DFT results

IrRh2Ni2Al5 in P4/mmm, (110)-oriented surface, 4.2-Å-thick slab by DFT-PBEsol => γ_surf 2.05 J m-2
W5Mo in C2/m, (110)-oriented surface, 12.0-Å-thick slab by DFT-r2SCAN => γ_surf 3.98 J m-2
SrRhAuGa2 in P4/nmm, (110) surface, 4.4 Å film by DFT-HSE06 (remark: doubtful: it includes the strain energy of another functional's geometry) => γ_surf 1.05 J m-2
V8Mo in I4/mmm, (101)-oriented surface, 8.5-Å-thick slab by DFT-r2SCAN => γ_surf 2.81 J m-2
Ti2Ag in I4/mmm, (100)-oriented surface, 7.3-Å-thick slab by DFT-HSE06 (remark: doubtful: it includes the strain energy of another functional's geometry) => γ_surf 2.08 J m-2
CaLa2Cu2O6 in I4/mmm, (101)-oriented surface, 11.1-Å-thick slab by DFT-HSE06 (remark: doubtful: it includes the strain energy of another functional's geometry) => γ_surf 0.85 J m-2
NiAuSn6 in R-3, (10-10) surface, 3.7 Å film by PET-OMat-S (machine-learned potential) => γ_surf 0.42 J m-2
NaCdPS4 in I-4, (100)-oriented surface, 9.6-Å-thick slab by DFT (LDA) (remark: doubtful: it includes the strain energy of another functional's geometry) => γ_surf 0.30 J m-2
WInO4 in P2_1/c, (001)-oriented surface, 8.0-Å-thick slab by DFT-PBEsol => γ_surf 0.94 J m-2
YHOSe in P2_1/m, (110)-oriented surface, 12.5-Å-thick slab by SevenNet-0 (machine-learned potential) => γ_surf 0.75 J m-2
Sc3Pd2 in P4/mbm, (100)-oriented surface, 10.9-Å-thick slab by DFT-HSE06 (remark: doubtful: it includes the strain energy of another functional's geometry) => γ_surf 1.44 J m-2
Sc5NO5 in C2/m, (100)-oriented surface, 9.4-Å-thick slab by DFT-r2SCAN => γ_surf 2.65 J m-2